Calculated properties

Cl⁺ fragment ion production via e⁻ + WF₃Cl₃ → WF₃Cl₂ + Cl⁺ + 2e⁻ in the gas phase by r2SCAN-D4//ωB97X-D3(BJ) (remark: not checked against measurements) -> reaction threshold energy from thermochemistry at 0 K 16.05 eV